Computed values

Crystal  Space group  Case  expt.  Method  Remark  Result
AuPd2Sn  I-4m2, tetragonal  -  -  DFT (LDA)  -  formation energy -0.36 eV per atom
CGeSi8  R3m, rhombohedral  -  -  SG4  -  average volume per atom 18.1 Å3/atom
stannite-type Cu2GeTe4Zn  -  uniaxial strain ∥ [110]: -4.5%  -  DFT-PBEsol  without LO-TO splitting  top zone-centre optical mode 227 1/cm
Mn3GaN  P4/mmm  -  Mn3GaN (cubic, Pm-3m): ordered moment 2.34 μB (for Mn, 4.2 K)  PBEsol+SOC  not the ground state  D(E) averaged from about 0.4 eV below to about 0.4 eV above E_F 0.933 states/eV per atom; maximum atom-resolved spin moment 1.698 μB; largest absolute orbital contribution to an atom's magnetic moment 0.027 μB